| formula | space group | case | functional | computed direct band gap [eV] |
|---|---|---|---|---|
| CdCaF4 | R-3m | (10-10) biaxial strain, ε = +1.5% | HSE06@PBE | 6.495 |